Re4CoNiSn6 (space group Immm) by DFT-r2SCAN -> mean Ni–neighbor distance (10 nearest neighbors) 2.716 Å